DFT results

uranium diarsenide in P4/nmm by DFT (PBEsol) => PBEsol E_g of the non-f bands at the Hubbard-I valence 0.0 eV
(0001) V6O2N surface in P-31m by DFT (r2SCAN) => γ_surf 2.24 J m-2
TlInCl2 in Fm-3m, Va(Cl)^{0}, Cl-rich by r2SCAN+rVV10 => formation energy E_f 3.09 eV
NaLa16Cu15O16S16 in I-42m by hybrid DFT (HSE06) => computed band gap 3.02 eV
BaAlGe in P-6m2 by DFT (PBE) => magnetic moment per atom 0.00 μB per atom
Heusler Ni2MnGe in Fm-3m by DFT (r2SCAN) => maximum local magnetic moment 3.68 μB, spontaneous magnetization 1.06 T, absolute DOS spin polarization at E_F 21 %, energetic preference for ferromagnetism over the lowest-lying alternative ordering 82 meV per magnetic atom
RbSi3P3 in Cmc21, (010) surface by r2SCAN+rVV10 => γ_surf 0.46 J m-2
rhombohedral yttrium oxychloride by G0W0@r2SCAN => computed QP gap at the G0W0 level 6.72 eV
(0001) Li2BaTh3Ge4 surface in R-3m by DFT (r2SCAN) => WF 1.53 eV
Ga3AlO6 in R3 by DFT (r2SCAN) => hydrogenic donor ionization energy E_D 29.39 meV, effective donor Bohr radius a_D 18.6 Å, static relative permittivity ε_r screening a point charge 13.1
Ba2ZnGe2O7 in P-421m by DFT (r2SCAN) => E_f -2.38 eV/atom
BaCu2S2 in Pnma by r2SCAN+rVV10 => magnetic moment per atom 0.00 μB per atom
CH3-functionalized Ge(111) surface strained by +0.5% by DFT (PBEsol) (remark: counted from the hydrogen-terminated face) => surface stress change -0.00305 N/m
LuRu3B2 in P6/mmm by DFT (r2SCAN) => calculated density 10.75 g/cc, energy relative to competing phases 27 meV/atom, cohesive energy per atom 6.42 eV/atom, DOS at the Fermi level 0.57 per eV per atom
CrTh2N3 in Immm by r2SCAN+rVV10 => calculated density 10.63 g/cc, energy relative to competing phases -98 meV/atom, cohesive energy per atom 6.82 eV/atom, DOS at the Fermi level 0.12 per eV per atom [observed: density 10.623 g/cm³ (U2CrN3 type, X-ray density)]
NiPdIn2 in Fm-3m by r2SCAN+rVV10 => volume per atom 16.1 Å3/atom